First-principles data

According to HISS, a germanium vacancy (V_Ge) near the interface of SiO₂ with (001)-oriented Si₀.₅Ge₀.₅ biaxially strained to match silicon (2.0 Å from interface 2 on the Si₀.₅Ge₀.₅ side, at a site with 1 Ge and 3 Si nearest neighbours) (remark: one site in one model; one charge is only metastable; the defect moves or rebonds away from this site; includes a wider rearrangement of the stack; not converged with the cell's size; the same calculation in HSE06 missed its lab check) has an E(+2/0) − E_V, with E_V of Si₀.₅Ge₀.₅ of -0.81 eV, an E(+1/0) − E_V, with E_V of Si₀.₅Ge₀.₅ of -1.02 eV and an E(0/-1) − E_V, with E_V of Si₀.₅Ge₀.₅ of 1.30 eV. At the TASK on r2SCAN geometries level, Ta-substituted InGaZnO₄ (R3m, 11.1% of the Zn sublattice, 1.4×10²¹ cm⁻³) (host crystal with unmixed Ga and Zn layers at its undoped r2SCAN lattice constants, regularly spaced neutral dopants on sites with mirror symmetry only, without spin-orbit effects) (remark: not checked against measurements; another form is close in energy, and other methods may prefer it) shows a Fermi velocity relative to that of the undoped band, corrected for supercell zone folding of 1, a fraction of spectral weight remaining in the unfolded band at the Fermi surface (FS) of 91 %, a Ta character of the band at the Fermi surface of 4.2 % and a projection of the pristine host band onto the atom the dopant replaces, at the Fermi surface of 1.1 %. According to HSE06-D3(BJ)//r2SCAN+rVV10, the etch reaction CuI(s) + CH4(g) → Cu(CH3)(g) + HI(g) of periodic bulk crystal of CuI (space group F-43m) (remark: only r2SCAN+rVV10 has a lab check's verdict) has an overall reaction energy, normalized per atom removed of 4.80 eV. According to r2SCAN+rVV10, the band of the bend of SiH bonded to three Si (4 modes per cell) beside the reacting site before the step SiH3CH3(g) → SiH3* + CH3* (at two bonded surface atoms (bare Si and bare Si)) on otherwise H-covered Si(110) (1.3 nm² cell) (remark: not checked against measurements) has an out-of-plane IR intensity per cell of 1.9 km/mol. At the hybrid DFT (HSE06) level, a Nᵢ center in ZnO (charge 0, spin 1/2, about Cs symmetry, nucleus: Zn with 1 N at 1.93 Å and 3 O at 1.96 to 1.97 Å, 1.93 Å from the atom with the most spin) (remark: the isotropic part lacks core polarization) shows an isotropic hyperfine coupling constant of ⁶⁷Zn of -26.1 MHz and an axial component (A∥ − A_iso)/2 of the ⁶⁷Zn hyperfine tensor of -1.16 MHz. According to BEEF-vdW on rev-vdW-DF2 geometries, an ordered monolayer of the carboxylic acid C12H25NO2 (R-COOH → RCOO* + ½ H2, R = 11-aminoundecyl) on clean W(110) (4.04 molecules/nm², 2 per cell) (remark: not checked against measurements) has a bare-surface work function Φ_0 of 5.07 eV. At the r2SCAN ΔSCF level, an N atom (bonded to 5 Ti at 2.01 to 2.17 Å and 1 La at 2.37 Å; bonded to the added La; 1.2 Å into the electrode from the electrode's outer plane that the polarization points towards) at La on Ti's site (0.3 Å outside the electrode's outer plane that the polarization points towards) in a stack of orthorhombic Hf₀.₅Zr₀.₅O₂ thin film between (111)-oriented TiN electrodes, with 5.6 additional oxygen atoms per square nanometer (remark: atoms' shifts narrowly missed their lab check; one small model of the interface; the oxide has a head-to-head domain wall) shows a N 1s BE shift vs. the same atom without the defect of -0.61 eV. According to PBEsol on r2SCAN geometries, Ta at an Nb site in a-NbN (arithmetic mean over sites) (remark: not checked against measurements; a learned potential made the glass; sites were chosen for an easy hop of the host's atom) has a solute–vacancy binding energy for an adjacent Nb vacancy (positive = attraction) of 0.04 eV, a vacancy-mediated migration barrier into an adjacent Nb vacancy of 1.60 eV and an excess activation energy of vacancy-mediated hopping over Nb's own (hop barrier difference less vacancy binding) of 0.02 eV. At the LAK on r2SCAN geometries level, an O atom (of a hydroxyl; neighbours Ga at 2.09 Å (which has 5 O), In at 2.23 Å (5 O), In at 2.35 Å (6 O); H at 1.007 Å; 1.01 Å from the defect) at interstitial H (charge +1; as a hydroxyl; nearest metals Ga at 2.3 Å, In at 2.4 Å, In at 2.6 Å, Ga at 2.7 Å and In at 2.9 Å) in amorphous In-Ga-O with In:Ga = 1:2 (remark: such values missed their lab check; a learned potential made the glass; the sign means little, as η is near 1) shows a nuclear quadrupole coupling constant C_Q of ¹⁷O of -3.26 MHz and a η_Q of 0.73. At the LAK ΔSCF on r2SCAN geometries level, an In atom (neighbours O at 2.09, 2.11, 2.19, 2.25, 2.26 and 2.37 Å; nearest metal Zn at 3.05 Å; 3.0 Å from the defect) at interstitial H (charge +1; as a hydroxyl; nearest metals Zn at 2.5 Å, In at 2.8 Å, In at 2.9 Å, In at 2.9 Å and In at 3.0 Å) in amorphous multicomponent oxide with In, Ga and Zn cations in a mole ratio of 10:1:1 (remark: not checked against measurements; a learned potential made the glass; without the cell's charged background, about 0.2 eV higher per unit of positive charge) shows an In 3d binding energy relative to the average for indium in the defect-free film of -0.04 eV. According to r2SCAN+rVV10, HfO₂ in the polar orthorhombic (Pca2₁) phase with anion-site N (3.12%) and compensating vacancies on 1.56% of the O sites (film normal (111), -2% biaxial strain, Hf₃₂O₆₁N₂ supercell, collective polarization reversal by polar-spacer layer role swap) has a volume per cation at the transition state of 32.89 Å³ and a computed E_g (at the transition state) of 3.8 eV. At the hybrid DFT (HSE06) level, the Si_{N}–C_{N} pair in β-Si₃N₄ (space group No. 176) (charge -1, spin 1/2, on the N site with 3 Si at a mean 1.73 Å and the N site with 3 Si at a mean 1.73 Å, about C1 symmetry, nucleus: Si with 4 N at 1.69 to 1.73 Å, 2.99 Å from the atom with the most spin) (remark: this charge is never the stable one) shows a spin density integrated over the atom's Voronoi cell of 0.012 electrons, a net s-electron spin within the atom's projector augmented-wave sphere of 0.005 electrons, a p contribution to the site's PAW-sphere spin magnetisation of 0.004 electrons and a d contribution to the site's PAW-sphere spin magnetisation of 0.001 electrons. At the hybrid DFT (HSE06) level, a V_{Y} center in cubic Y₂O₃ (space group No. 206) (at the Y site with 6 O neighbors (average distance 2.28 Å), spin moment 1 μB in the -2 charge state and 0 μB in the -3 charge state) (remark: one charge is never the lowest (negative U); the carrier changes its orbital on the way; the host also self-traps holes; such barriers missed their lab check, and real ones can be far lower) shows a Marcus-theory energy barrier to hole capture, initial charge -3 of 0.04 eV. At the HSE06 on r2SCAN geometries level, an O atom (bonded to 1 Ga and 2 Zn; 3.03 Å from the defect) at interstitial H (charge -1; as H on metal; nearest metals Ga at 1.6 Å, Ga at 2.4 Å, Zn at 3.0 Å, Zn at 3.2 Å and Zn at 3.3 Å) in amorphous Ga-Zn-O with Ga:Zn = 1:2 (remark: such values missed their lab check; a learned potential made the glass; usually not the lowest form at this charge; includes a lasting rearrangement of the glass) shows a nuclear quadrupole coupling constant C_Q of ¹⁷O of 4.66 MHz. According to PBEsol ΔSCF on r2SCAN+rVV10 geometries, a C atom (in C10H16, which has no bond to the surface; bonded to 3 H and C; one of 5 alike) of reacted Sr(C5Me5)2 (split into C10H15Sr (on O) and C10H16 (with H from the slab, with no bond to the surface)) on α-cristobalite SiO₂(101) surface with 4.9 single silanol groups per nm² (coverage 0.61 × 10¹⁴ cm⁻²) (remark: its lab check passed, but had no case like this; other products may be lower) has a C 1s BE (vs. E_vac of the adsorbate-free surface, one-point calibration to experiment) of 290.26 eV. According to BEEF-vdW on rev-vdW-DF2 geometries, an ordered monolayer of the carboxylic acid C12H22O2 (R-COOH → RCOO* + H*, R = undec-10-enyl, H* on a surface anion) on rutile SnO₂, clean (110) surface (4.66 molecules/nm², 2 per cell) (remark: this kind of calculation missed its lab check; sensitive to the slab's thickness; such changes were mostly too negative; not every molecule is bonded to the surface; protons moved, so the layer isn't quite the equation's product) has a work function change upon coating (vacuum level shift, no band bending) of -1.72 eV. At the ωB97M-V/SMD//B3LYP-D4 level, the aqueous cleavage of the Ge-Ge bond of Ge(OH)-Ge at a corner of a ten-atom germanium cage capped with H, as on a (111) face (a cluster model of germanium), by OH⁻ (with 3 extra water molecules treated explicitly, 1 mol L⁻¹ etchant, direct pathway involving no adduct) (remark: this method missed its lab check) shows a ΔG_RC relative to isolated reactants (T = 25 °C) of 14.1 kJ/mol, a Gibbs energy with respect to the infinitely separated reactants of the intermediate with the bond cleaved and a new group attached to the centre at 25 °C of 52.3 kJ/mol, a free energy of the hydrogen-transfer transition state TS2 with respect to the isolated reactants at 25 °C of 93.8 kJ/mol and a ΔG(separated reactants → product complex) at 25 °C of 30.5 kJ/mol. According to HSE06+D3(BJ), Mo substituting for Si near the interface of amorphous SiO₂ on single-layer MoS₂ (interface 2, depth 5.3 Å into a-SiO₂, 4 oxygen neighbors) (remark: one site in one model) has a net spin moment, q = 0 of 2 μ_B, a d(Mo–O), shortest bond of the Mo atom, q = 0 of 1.884 Å, an IAO charge of the Mo atom, charge state 0 of 1.65 e and a Hirshfeld spin on the main spin-bearing atom, Mo, q = 0 of 1.57 μ_B. According to r2SCAN+rVV10, the ligand transfer F* + SiCl2(CH3)2 → Cl* + SiFCl(CH3)2, which hands Cl to a top Al atom (originally bonded to 5 F) on α-AlF₃(112̄0) (in-plane supercell area: 1.39 nm2) has a Bader charge of the reacting Al at the TS of 2.63 e, a Bader charge of the reacting F at the TS of -0.91 e, a Bader charge of the reacting Si at the TS of 2.93 e and a Bader charge of the reacting Cl at the TS of -0.74 e. According to DFT (PBEsol), the band of the rock of CH3 bonded to N (mixed with the Hf-N stretch of N bonded to two C and Hf; skeletal bend at N bonded to two C and two Ru; the 4th highest in wavenumber of 4 such; 2 modes per cell) at the reacting site after the step Hf(NMe2)4 → Hf(NMe2)3* + NMe2* on bare Ru(0001) (1.0 nm² cell) (remark: such values missed their lab check in r2SCAN+rVV10; the product may have lower forms) has an ω_harm (intensity-weighted mean) of 502 cm^-1. According to DFT (PBEsol), C diffusion along the Σ7 (111) twist grain boundary in fcc Cu (remark: the same calculation in r2SCAN missed its lab check) has a ΔE for moving the solute from its most stable bulk Cu site to the segregation site (negative = downhill) of -0.58 eV. At the r2SCAN+rVV10 on r2SCAN geometries level, cleavage through a sheet of Si on Al sites in the (01-12) plane of Al2O3 (space group R-3c) (corundum-type structure, 2.05 Si per nm² or 1 per 2 primitive cells of the plane, neutral cell, cut between atomic planes 1.35 Å apart, with O outermost on both sides) (remark: not checked against measurements) shows a change in work of separation per Si solute atom vs. the undoped crystal, without surface relaxation of -1.34 eV, a σ_max of the rigid traction–separation curve (estimated at the r²SCAN peak position) of 42.0 GPa and a relative change in cohesive strength vs. the pure crystal (estimated at the r2SCAN peak-stress separation) of -5.4 %. According to PBE0-D3(BJ)//ωB97X-D3(BJ), the encounter complex for gas-phase conversion of ScHCl₂ and BH₃ into ScH₂Cl and BH₂Cl by ligand exchange (singlet spin state) (remark: not checked against measurements) has a relative enthalpy at 298 K (vs. separated reactants) of -253.3 kJ/mol. At the DFT (r2SCAN) level, S trapped at a vacancy in Ta (space group Im-3m) (S next to 5 Ta, including the vacancy's formation, S taken from H2S with release of H2) (remark: not checked against measurements) shows a dissolution energy neglecting zero-point vibrations of 0.29 eV and a heat of solution with zero-point correction of 0.19 eV.